With PBE0-D3(BJ)//ωB97X-D3(BJ), we obtain for the post-reaction complex for the gas-phase ligand metathesis TiCl4 + Zn(C2H5)2 → Ti(C2H5)Cl3 + Zn(C2H5)Cl (S = 0) (remark: not checked against measurements) a ΔH(298 K) relative to separated reactants of -65.8 kJ/mol. With HSE06 (relaxed in HSE06), we obtain for one Cl atom replacing one O atom in amorphous In-Ga-Zn oxide (In:Ga:Zn atomic ratio 2:1:2) (Fermi level at the conduction band edge, reference states ½Cl2 and ½O2, oxygen site with original nearest neighbors Zn (2.01 Å) and In (2.08, 2.19, 2.24 Å)) (remark: a learned potential made the glass; not checked against measurements; one site in one model; the ion has left its site, so it's more like an interstitial near a neutral vacancy) a defect formation energy, q = -1 of 3.08 eV. With scalar-relativistic MP2, we obtain for an isolated pair of neutral P and Cl atoms (lowest electronic state found, relative to the separate atoms) (remark: not checked against measurements) a two-body interaction energy at 1 Å separation of 72.81 eV, a two-body interaction energy at 1.1 Å separation of 45.68 eV, a two-body interaction energy at 1.2 Å separation of 27.32 eV, a two-body interaction energy at 1.3 Å separation of 15.36 eV, a two-body interaction energy at 1.4 Å separation of 7.727 eV and a two-body interaction energy at 1.5 Å separation of 2.951 eV. With r2SCAN+rVV10, we obtain for CF adsorbed on α-cristobalite SiO2(101) with 4.9 single silanols per nm² (coverage 0.61 per nm², intact) (remark: this method missed its lab check; at best metastable, as a reacted form is lower in r2SCAN+rVV10) an Ead (negative values indicate attraction to the surface) of -0.42 eV. Calculations on vacancy-assisted diffusion of substitutional Mn on Ir sites in face-centered cubic iridium (path: the lowest for long-range travel) with PBEsol (remark: a rival form or path lies close; it may have changed its form; this method missed its lab check) yield a migration energy at -2% biaxial strain in the (111) plane for the most favorable orientation of 2.522 eV and a migration energy at +2% biaxial strain in the (111) plane for the most favorable orientation of 2.196 eV. With r2SCAN on PBEsol geometries, we obtain for randomly distributed H interstitials in titanium in P63/mmc, #194 (12.0 for every 100 atomic sites of the perfect crystal) an approximate relative contribution of titanium to the PDOS at EF of 100 % and an approximate relative contribution of hydrogen to the PDOS at EF of 0.0 %. Calculations on SiH3SiH2 on Ru(0001) with 11.8 preadsorbed Si atoms per nm² (A = 1.02 nm²) with RPBE//rev-vdW-DF2 (remark: the same calculation in rev-vdW-DF2 missed its lab check on clean surfaces; the surface itself rearranges; the layer rearranges into a lower form than its reference; an adsorbate has partly split; an adsorbed state may be short-lived) yield a change in adsorption energy relative to the clean surface (positive = weaker binding) of 2.92 eV. Calculations on a Zn atom (bonded to 4 O at 1.90 to 2.13 Å) in a-InGaZnO4 (low density, 4.75 g/cc) (sample 5, generated by quenching, no defect introduced) with r2SCAN with semicore states (remark: such values missed their lab check; a learned potential made the glass) yield a ⁶⁷Zn quadrupolar coupling constant C_Q of 22.7 MHz. Calculations on an isolated pair of neutral Sb and Xe atoms (lowest electronic state found, relative to the separate atoms) with scalar-relativistic r2SCAN (remark: not checked against measurements) yield a two-body interaction energy at 0.8 Å separation of 790.0 eV, a two-body interaction energy at 0.9 Å separation of 506.2 eV, a two-body interaction energy at 1 Å separation of 327.1 eV, a two-body interaction energy at 1.1 Å separation of 216.4 eV, a two-body interaction energy at 1.2 Å separation of 147.2 eV and a two-body interaction energy at 1.3 Å separation of 102.5 eV. Calculations on an O atom (neighbours Ga at 1.85 Å (which has 4 O), Zn at 1.93 Å (4 O), Zn at 1.96 Å (4 O); 2.81 Å from the defect) at interstitial H (charge -1; as H on metal; nearest metals Ga at 1.6 Å, Ga at 2.3 Å, Zn at 2.6 Å, Zn at 3.1 Å and Zn at 3.3 Å) in amorphous oxide with a metal composition of In:Ga:Zn = 1:3:6 with r2SCAN ΔSCF (remark: not checked against measurements; a learned potential made the glass; usually not the lowest form at this charge; without the cell's charged background, about 0.2 eV higher per unit of positive charge) yield an O 1s XPS binding energy shift vs. the mean over O atoms in the defect-free film of -0.13 eV. With harmonic transition-state theory on rev-vdW-DF2, we obtain for the reaction Sc(N(CH3)2)2* + H* → Sc(N(CH3)2)* + HN(CH3)2* on Al/Sc-terminated Al3Sc(111) (remark: this method missed its lab check on barriers; the saddle is only one stage's, and another may be higher; DFT didn't follow the whole path) a log10(kf/s⁻¹) at 200 °C, per site at unit coverages of 0.4, a log10(kf/s⁻¹) at 300 °C, per site at unit coverages of 2.9, a log10(kf/s⁻¹) at 400 °C, per site at unit coverages of 4.6 and a lg(k_rev/s⁻¹) at 300 °C, site-normalised, unit coverages of 10.2. Calculations on 2H-WS2 (P63/mmc) with 6.25% of the S atoms replaced by As (2.3×10²¹ cm⁻³) (layered crystal in bulk form, neutral dopant superlattice, r2SCAN+rVV10 cell parameters of the undoped host, SOC excluded) with LAK on r2SCAN+rVV10 geometries (remark: not checked against measurements) yield an energy of the conduction valley at 0.25 of the way from K to H relative to the band edge (undoped host) of 0.162 eV.